DFT results

HSE06 ΔSCF on r2SCAN geometries predicts that a sulfur-on-oxygen substitution in GaInO$_{4}$Zn (P2/m, #10) (Ga and Zn ordered in rows, charge 0, on the O site with 1 Ga at 1.94 Å and 3 In at 2.21 to 2.23 Å, atom: In with 5 O at 2.13 to 2.26 Å and 1 S at 2.46 Å, 2.5 Å from the defect) (remark: such values missed their lab check, which had only other elements) has an indium 3d core-electron binding energy minus its value at the same site in the defect-free lattice of -0.02 eV and an In 3d core-level shift with respect to the site-averaged pristine bulk value of 0.00 eV. ωB97X-D3(BJ) gives gaseous CuCp(NH3)⁻ (doublet, anion of: ammine(cyclopentadienyl)copper) (remark: more diffuse functions might bind the anion more) a q$_{Hirshfeld}$(Cu) of -0.08 e, a sum of Hirshfeld atomic charges over the C5H5 ligand of -0.74 e, a Hirshfeld charge on the NH3 ligand of -0.18 e, a Hirshfeld spin population ρ$_{spin}$(Cu) of 0.47, a Hirshfeld spin on Cp of 0.11 and a Hirshfeld spin population of the ammine ligand of 0.42. r2SCAN+rVV10//rev-vdW-DF2 gives the step from cyclo[C(CH$_{2}$CH$_{2}$)CH(O)CHCHCHCH]* and O* (initial state) to cyclo[C(CHCH$_{2}$)CH(O)CHCHCHCH]* and OH* (final state) on the Ru(10$\bar{1}$5) facet (remark: the same calculation in rev-vdW-DF2 missed its lab check; a lower path, on which other bonds change too, may exist) an E$_{TS}$ − E$_{IS}$, with the reactants adsorbed separately as the initial state of 1.78 eV. r2SCAN with spin–orbit coupling + Boltzmann transport with a constant relaxation time predicts that La4C2Cl5 (Immm) (r2SCAN structure, axes a < b < c) (remark: the same calculation in r2SCAN missed its lab check on Hall coefficients for a constant mean free path; without dispersion, so weakly bound layers or chains may lie too far apart; a component's sign depends on the scattering that is assumed; may not be converged; so anisotropic that a polycrystal's value can lie far from the mean; numerically unsure, as it hardly conducts in one direction) has an ordinary Hall coefficient for B ∥ a and ω$_{cτ}$ ≪ 1 at 295 K (R$_{H}$ < 0 for electrons) of -35.5 ×10⁻¹⁰ m³/C, a low-field Hall coefficient R$_{0}$ for H ∥ b at T = 295 K of -22.0 ×10⁻¹⁰ m³/C, an ordinary part of the weak-field Hall coefficient at 295 K for H//c (R$_{H}$ < 0 if electron-like) of -20.5 ×10⁻¹⁰ m³/C and an orientationally averaged weak-field ordinary Hall coefficient at 295 K of -26.0 ×10⁻¹⁰ m³/C.